Calculations on Cr7Mo4NbTa2V2 in I-42m, #121 with r2SCAN meta-GGA yield a mass per unit volume of 9.726 g/cc, an avg. NN distance rNN of 2.601 Å, a unit-cell edge length a of 6.059 Å, a unit-cell parameter c of 12.13 Å and a mean distance between the niobium site and the 8 closest atoms of 2.644 Å.